Compound  Space group  System  Method  Remark  Result
Li2PdO2  Immm, orthorhombic  (100) biaxial strain, ε = +1%  DFT (PBE)  -  energy relative to the unstrained structure 0.832 meV atom⁻¹; half-trace of the in-plane stress tensor (compression negative) 1.592 GPa
SbVC2  -  freestanding sheet, biaxially strained in plane by +2.4%  DFT (PBEsol)  -  energy relative to the unstrained structure 17.79 meV atom⁻¹; mean in-plane 2D stress (positive = tensile) 5.111 N/m
PbSiGe2  P3m1, trigonal  ε_[11-20] = -0.75%, uniaxial  SevenNet-l3i5 (machine-learned potential)  -  energy relative to the unstrained structure 0.250 meV atom⁻¹; σ (uniaxial, tension positive) -0.384 GPa
Sn3GeSi2N8  Pm  +1% biaxial strain in the (100) plane  SevenNet-l3i5+D3(BJ) (machine-learned potential)  -  energy relative to the unstrained structure 1.372 meV atom⁻¹; half-trace of the in-plane stress tensor (compression negative) 1.576 GPa
alpha-CsCl  Pm-3m, cubic  (110) biaxial strain, ε = +1.5%  PET-OMAD-S+D3(BJ) (machine-learned potential)  -  energy relative to the unstrained structure 1.829 meV atom⁻¹; half-trace of the in-plane stress tensor (compression negative) 0.591 GPa
Li3Fe3TeO8  R-3m  +0.8% uniaxial strain along [0001]  CHGNet 0.3.0 (machine-learned potential)  -  energy relative to the unstrained structure 0.130 meV atom⁻¹; σ (uniaxial, tension positive) 0.496 GPa
W3MoGeSi7  Pm, monoclinic  (010) biaxial strain, ε = -2%  DFT (r2SCAN)  doubtful  energy relative to the unstrained structure 22.11 meV atom⁻¹
HfO2  Pca2_1, orthorhombic  ε_[100] = +1%, uniaxial  PET-MAD-S 1.6 (machine-learned potential)  -  energy relative to the unstrained structure 1.027 meV atom⁻¹; σ (uniaxial, tension positive) 2.957 GPa
ScNbC2  R-3m, rhombohedral  (0001) biaxial strain, ε = +0.5%  AM05  doubtful: it includes the strain energy of another functional's geometry  energy relative to the unstrained structure 3.397 meV atom⁻¹
Mo2GeSi3  Amm2, orthorhombic  +1.6% strain along [100], no Poisson relaxation  SevenNet-0 (machine-learned potential)  -  energy relative to the unstrained structure 2.660 meV atom⁻¹; σ (uniaxial, tension positive) 3.733 GPa
YGaN2  P3m1, trigonal  (0001) biaxial strain, ε = +2.4%  LDA (VWN)  doubtful: it includes the strain energy of another functional's geometry  energy relative to the unstrained structure 13.56 meV atom⁻¹
HfTi3O8  P2  +2.25% biaxial strain in the (001) plane, other dimensions held  GFN1-xTB (tight binding)  -  energy relative to the unstrained structure 7.446 meV atom⁻¹; half-trace of the in-plane stress tensor (compression negative) 5.138 GPa
Bi3SbTe6  Pm, monoclinic  ε_[100] = +2.4%, uniaxial  GFN1-xTB (tight binding)  -  energy relative to the unstrained structure 2.268 meV atom⁻¹; σ (uniaxial, tension positive) 1.027 GPa
Mg4ZnO5  R-3m, rhombohedral  ε_[0001] = -1%, uniaxial  rigid-ion Morse (force field)  -  energy relative to the unstrained structure 0.774 meV atom⁻¹; σ (uniaxial, tension positive) -2.644 GPa
AgCuIn4  I422, tetragonal  ε_[001] = +2%, uniaxial  DFT (PBEsol)  doubtful  energy relative to the unstrained structure 1.057 meV atom⁻¹
Ba2FeTaO6  P4/mmm, tetragonal  +3% (001) biaxial strain, out-of-plane dimension fixed  PET-OMat-S (machine-learned potential)  not the ground state  energy relative to the unstrained structure 26.91 meV atom⁻¹; half-trace of the in-plane stress tensor (compression negative) 9.544 GPa
chalcopyrite-type ZnSnSb2  -  (001) biaxial strain, ε = +1.2%  SevenNet-0 (machine-learned potential)  -  energy relative to the unstrained structure 0.974 meV atom⁻¹; half-trace of the in-plane stress tensor (compression negative) 0.402 GPa
PdMnSbBi  P3m1, trigonal  (0001) biaxial strain, ε = -1.5%  PET-OMat-S (machine-learned potential)  -  energy relative to the unstrained structure 2.470 meV atom⁻¹; half-trace of the in-plane stress tensor (compression negative) -1.158 GPa
Mg2CdAsP  Pmm2, orthorhombic  -3.6% strain along [010], no Poisson relaxation  DFT (PBEsol)  -  energy relative to the unstrained structure 10.05 meV atom⁻¹; σ (uniaxial, tension positive) -4.496 GPa
W2Mo5N7  P-6m2, hexagonal  +3% (0001) biaxial strain, out-of-plane dimension fixed  DFT (r2SCAN)  doubtful  energy relative to the unstrained structure 44.15 meV atom⁻¹
PbTiO4  Cmmm, orthorhombic  +2.4% (001) biaxial strain, out-of-plane dimension fixed  PET-MAD-S 1.6 (machine-learned potential)  -  energy relative to the unstrained structure 15.06 meV atom⁻¹; half-trace of the in-plane stress tensor (compression negative) 7.624 GPa
Co2GeSi  P2_1, monoclinic  -2.4% (100) biaxial strain, out-of-plane dimension fixed  DFT (PBEsol)  -  energy relative to the unstrained structure 21.88 meV atom⁻¹; half-trace of the in-plane stress tensor (compression negative) -13.71 GPa
Pb6SSe2Te3  C2, monoclinic  (100) biaxial strain, ε = +1.6%  SevenNet-l3i5 (machine-learned potential)  -  energy relative to the unstrained structure 2.057 meV atom⁻¹; half-trace of the in-plane stress tensor (compression negative) 0.588 GPa
Ge3Si3N8  Pm, monoclinic  -3% strain along [001], no Poisson relaxation  DFT (PBEsol)  doubtful  energy relative to the unstrained structure 11.10 meV atom⁻¹
PtSe2  -  freestanding sheet, biaxially strained in plane by +1.2%  PET-OMAD-S (machine-learned potential)  -  energy relative to the unstrained structure 2.465 meV atom⁻¹; mean in-plane 2D stress (positive = tensile) 0.827 N/m
Al4GaP4Sb  Cm  -1.5% biaxial strain in the (001) plane  PET-OMAD-S (machine-learned potential)  -  energy relative to the unstrained structure 3.374 meV atom⁻¹; half-trace of the in-plane stress tensor (compression negative) -1.698 GPa
alpha-quartz SiO2  P3_221, trigonal  (0001) biaxial strain, ε = -4.5%  PBEsol+D3(BJ)  -  energy relative to the unstrained structure 15.85 meV atom⁻¹; half-trace of the in-plane stress tensor (compression negative) -4.659 GPa
2H-SiGe  -  ε_[1-100] = -0.75%, uniaxial  DFT (PBEsol)  -  energy relative to the unstrained structure 0.597 meV atom⁻¹; σ (uniaxial, tension positive) -1.163 GPa
WMoO6  -  sheet, -0.75% biaxial strain in its plane  PET-OMat-S (machine-learned potential)  -  energy relative to the unstrained structure 1.472 meV atom⁻¹; mean in-plane 2D stress (positive = tensile) -1.770 N/m
Ni4B3  C2/c, monoclinic  (100) biaxial strain, ε = +1%  CHGNet 0.3.0 (machine-learned potential)  -  energy relative to the unstrained structure 0.538 meV atom⁻¹; half-trace of the in-plane stress tensor (compression negative) 0.995 GPa
wurtzite ZnS  -  (0001) biaxial strain, ε = -0.5%  PBEsol+D3(BJ)  -  energy relative to the unstrained structure 0.646 meV atom⁻¹; half-trace of the in-plane stress tensor (compression negative) -0.830 GPa
Sb2WO6  Aea2, orthorhombic  -3% (001) biaxial strain, out-of-plane dimension fixed  MACE-MPA-0+D3(BJ) (machine-learned potential)  doubtful: it relaxed to a cell whose proportions differ from the given one's by over 8%  energy relative to the unstrained structure 17.09 meV atom⁻¹; half-trace of the in-plane stress tensor (compression negative) -6.976 GPa